Simulation summary

With r2SCAN+rVV10, we obtain for MnV2Se4S2 (space group R3m) a D(E_F) of 0.21 per eV per atom. Calculations on Cs3SbS4·H2O (space group P2_1/c) with r2SCAN+rVV10 yield an elastic stiffness constant C11 of 35.4 GPa, an elastic stiffness constant C12 of 10.8 GPa, an elastic stiffness constant C13 of 10.2 GPa, an elastic stiffness constant C22 of 24.8 GPa, an elastic stiffness constant C23 of 12.9 GPa and an elastic stiffness constant C33 of 25.0 GPa. Calculations on La2InBi5 (space group Cmmm) with r2SCAN+rVV10 yield a shear modulus of elasticity of 14.1 GPa, a tensile modulus of 39.0 GPa, a Poisson's ratio ν of 0.39, a ρ_calc of 9.88 g/cm^3, a hydrostatic bulk modulus of 56.8 GPa and a universal anisotropy factor A_U of 1.6. Calculations on Mg8Ir2Bi (space group Cm) with r2SCAN meta-GGA yield a resistivity × MFP, worst axis of 37.1 ×10⁻¹⁶ Ω m².